Calculated properties

Ni$_{6}$Pt$_{3}$CuCo$_{4}$ (P1); DFT (r2SCAN); net magnetization: 0.95 Bohr magnetons per atom
Ni$_{2}$CoRhRu (Cm); DFT (PBEsol); net magnetization: 0.24 Bohr magnetons per atom